DFT results

formula, space group, theory, calculated Eg [eV]
Sr4SnAs, Cmcm, r²SCAN, 0.00